Simulation summary

crystal & space group & case & theory & result \\
\hline
Cs$_2$PdS$_2$ & Immm & - & r2SCAN & volumetric mass density 4.925 g/cm³; average nearest-neighbour interatomic distance 2.856 Å; a-axis lattice constant 3.717 Å; unit-cell parameter b 7.566 Å; lattice parameter c 10.46 Å; average S-site bond length (2 nearest neighbors) 2.402 Å \\
CaTaNO2 & Imma & - & HSE06 & volumetric mass density 6.938 g/cm³; average nearest-neighbour interatomic distance 2.153 Å; a-axis lattice constant 5.683 Å; unit-cell parameter b 7.894 Å; lattice parameter c 5.699 Å; average Ca-site bond length (12 nearest neighbors) 2.827 Å \\
ScIrPdB$_2$ & I-4m2 & - & r2SCAN & volumetric mass density 9.916 g/cm³; average nearest-neighbour interatomic distance 2.199 Å; a-axis lattice constant 3.754 Å; lattice parameter c 8.680 Å; average Pd-site bond length (4 nearest neighbors) 2.256 Å \\
Rb$_2$CoF$_6$ & Fm-3m & -1.2% uniaxial strain along [001] & r2SCAN & volumetric mass density 3.755 g/cm³; average nearest-neighbour interatomic distance 2.106 Å; shortest Rb–neighbor distance in the first coordination shell 3.001 Å; maximum distance from Rb to its first-shell neighbors 3.022 Å; mean transverse normal strain 0.403 % \\
AgLa2O3H & Immm & - & r2SCAN & volumetric mass density 7.087 g/cm³; average nearest-neighbour interatomic distance 2.081 Å; a-axis lattice constant 3.615 Å; unit-cell parameter b 4.228 Å; lattice parameter c 13.33 Å; average Ag-site bond length (4 nearest neighbors) 1.961 Å \\
CdPb$_2$Br$_6$ & R-3m & - & r²SCAN+rVV10 & volumetric mass density 5.671 g/cm³; average nearest-neighbour interatomic distance 2.957 Å; a-axis lattice constant 4.216 Å; lattice parameter c 57.42 Å; average Cd-site bond length (6 nearest neighbors) 2.833 Å \\
WSe$_3$ & P4/mbm & - & PBEsol & volumetric mass density 4.953 g/cm³; average nearest-neighbour interatomic distance 2.295 Å; a-axis lattice constant 11.98 Å; lattice parameter c 3.931 Å; average distance from the Se site to its first coordination shell 2.840 Å \\
TlSbSe$_2$ & R-3m & - & PBEsol & volumetric mass density 7.302 g/cm³; average nearest-neighbour interatomic distance 2.956 Å; a-axis lattice constant 4.150 Å; lattice parameter c 22.14 Å; average Tl-site bond length (6 nearest neighbors) 3.179 Å \\
Sr$_2$Au$_3$AlPb$_4$ & P-4m2 & - & r2SCAN & volumetric mass density 9.929 g/cm³; average nearest-neighbour interatomic distance 2.974 Å; a-axis lattice constant 4.663 Å; lattice parameter c 12.47 Å; average distance from the Pb site to its first coordination shell 2.894 Å \\
ScTi$_3$Co$_8$ & R3m & - & r2SCAN & volumetric mass density 7.528 g/cm³; average nearest-neighbour interatomic distance 2.456 Å; a-axis lattice constant 4.685 Å; lattice parameter c 22.98 Å; average Ti-site bond length (16 nearest neighbors) 2.772 Å \\
Ta$_5$W$_3$N$_6$ & C2/m & - & r2SCAN & volumetric mass density 16.00 g/cm³; average nearest-neighbour interatomic distance 2.136 Å; a-axis lattice constant 6.141 Å; unit-cell parameter b 8.463 Å; lattice parameter c 6.150 Å; lattice parameter β (conventional cell) 90.13 degrees \\
PtZnPb$_2$O$_6$ & R3 & - & r2SCAN & volumetric mass density 9.955 g/cm³; average nearest-neighbour interatomic distance 2.086 Å; a-axis lattice constant 5.595 Å; lattice parameter c 14.23 Å; average Zn-site bond length (6 nearest neighbors) 2.150 Å \\